We ran r2SCAN+SOC on the (010) surface of MgCu2SiSe3Te [Cm] (8.2 Å film) and found that its ionisation energy is 5.67 eV.